DFT results

Calculations on orthorhombic In2AlN3 (space group Cmc21) (+2.25% biaxial strain in (100), no Poisson relaxation) with PBEsol yield an electron band mass of 0.08 m₀.

With MACE-MPA-0 (machine-learned potential), we obtain for rhombohedral Zr2WSiO8 (space group R3m) (ε_[0001] = +2.25%, uniaxial) a V/N of 26.4 Å³/atom.

Calculations on PdCoSe2 (space group R-3m) (+2.4% biaxial strain in the (0001) plane, other dimensions held) with PBE yield a near-Fermi-level density of states (DOS, window half-width ≈ 0.2 eV) of 0.955 states/eV per atom, a mean magnitude of the group velocity on the Fermi surface of 2.316 10⁵ m/s, a total energy per atom referenced to zero strain of 9.380 meV per atom and an average in-plane normal stress (+ tensile, − compressive) of 3.193 GPa.

Calculations on orthorhombic Rb2MnSe2 (space group Ibam) (+2.4% biaxial strain in (100), no Poisson relaxation) with AM05 yield a maximum site-projected spin moment of 4.421 μ_B.

Calculations on AuSn8Sb (space group C222) (+0.75% biaxial strain in the (010) plane) with PBEsol yield a near-Fermi-level density of states (DOS, window half-width ≈ 0.2 eV) of 0.481 states/eV per atom.

With PBEsol, we obtain for CaHf2W2S6 (space group P4/mmm) (at 5 GPa) a near-Fermi-level density of states (DOS, window half-width ≈ 0.4 eV) of 0.342 states/eV per atom.

With SevenNet-l3i5 (machine-learned potential), we obtain for orthorhombic YTaO4 (space group Cmmm) a lowest zone-center optical phonon frequency (negative if imaginary) of -132.8 cm⁻¹.

With LDA, we obtain for rhombohedral Na2TaNbO6 (space group R-3) (remark: doubtful: it includes the strain energy of another functional's geometry) a formation energy of -2.93 eV per atom.

Calculations on tetragonal Sr2TiMnO6 (space group P4/mmm) (ε_[100] = +1%, uniaxial) with LDA (remark: not the ground state) yield a c lattice constant of 7.550 angstrom, a ρ_calc of 5.609 g/cm3, an avg. NN distance rNN of 2.038 angstrom, a shortest Ti nearest-neighbour distance of 1.903 angstrom, a first-shell Ti bond distance (max.) of 1.934 angstrom and a mean transverse strain ε_trans of -0.233 %.

Calculations on rhombohedral TiNi (space group R-3m) (pressure: 9 GPa) with WC (remark: doubtful: it includes the strain energy of another functional's geometry) yield an enthalpy per atom referenced to the CsCl-type polymorph of 270.8 meV per atom.

Calculations on tetragonal Rb2Na2OBr2 (space group I4/mmm) with HSE06@PBE yield a calculated lowest direct bandgap of 2.445 eV.

Calculations on rhombohedral TaNbCo4 (space group R-3m) with PBEsol yield a V/N of 12.2 Å³/atom.